Simulation summary

- cubic zirconium dioxide in Fm-3m, No. 225: PBE lowest zone-center optical phonon frequency (negative if imaginary) 218.5 1/cm
- O6PbSrTi2 in I-42m, No. 121: SevenNet-l3i5 (machine-learned potential) lowest zone-center optical phonon frequency (negative if imaginary) -157.3 1/cm
- YNbO4 in I-4m2: SevenNet-l3i5 (machine-learned potential) lowest zone-center optical phonon frequency (negative if imaginary) -173.1 1/cm
- α-cristobalite silicon dioxide in P4_12_12, No. 92, -1.5% uniaxial strain along [001], other dimensions held: Vashishta (force field) lowest zone-center optical phonon frequency (negative if imaginary) 55.51 1/cm
- TaWMo2 in Fm-3m: PBE lowest zone-center optical phonon frequency (negative if imaginary) 159.7 1/cm
- Ba2IrO4 in I4/mmm, No. 139, +1.5% uniaxial strain along [100]: LDA lowest zone-center optical phonon frequency (negative if imaginary) 98.26 1/cm
- ordered Ge0.75Si0.25 in P-4m2, No. 115: PBEsol lowest zone-center optical phonon frequency (negative if imaginary) 80.90 1/cm
- BaO3Sn2 in P4/nmm, No. 129: LDA lowest zone-center optical phonon frequency (negative if imaginary) 18.62 1/cm
- ordered Mn2Ga0.5Al0.5B2 in C2/m, No. 12: SevenNet-0 (machine-learned potential) lowest zone-center optical phonon frequency (negative if imaginary) 97.30 1/cm
- ordered Cd0.5Zn0.5Te in P-4m2, No. 115, +1.2% biaxial strain in the (110) plane: PBEsol lowest zone-center optical phonon frequency (negative if imaginary) 42.31 1/cm
- HfO5W in I4mm, No. 107: PET-MAD-S 1.6 (machine-learned potential) lowest zone-center optical phonon frequency (negative if imaginary) -171.0 1/cm
- c-zirconium(IV) nitride: PBEsol lowest zone-center optical phonon frequency (negative if imaginary) 140.7 1/cm